DFT results

Task: estimate the DFT-HSE06 result for the carbon-fluorine pair (C<sub>O</sub>–F<sub>i</sub>) in monoclinic ZrO<sub>2</sub> (space group P2<sub>1</sub>/c, no. 14) (remark: C_O–F_i(-1) can rearrange into a lower defect; the host may rearrange around C_O–F_i(-1); C_O–F_i can rearrange into a lower defect).
Answer: (−1/−3) CTL above the VBM 3.76 eV and (−1/−3) CTL below the CBM 1.45 eV

Task: estimate the DFT-r2SCAN result for F on O's site next to Sr on Hf's site in HfO2 (space group Pca21).
Answer: (−1/−3) CTL above the VBM 4.92 eV

Q: What does DD-RSH-CAM give for a nitrogen-on-sulfur substitution (NS) in tetragonal Ba<sub>2</sub>HfSe<sub>2</sub>S<sub>2</sub> (space group I4/mmm, no. 139)?
A: The (0/−1) CTL above the VBM is 0.65 eV and the (0/−1) CTL below the CBM is 1.09 eV.

Task: estimate the r²SCAN+rVV10 with HSE06 band edges result for a selenium vacancy (VSe) in orthorhombic Si<sub>2</sub>Se (space group Cmcm, no. 63).
Answer: (0/−1) CTL above the VBM 0.23 eV and (0/−1) CTL below the CBM 0.28 eV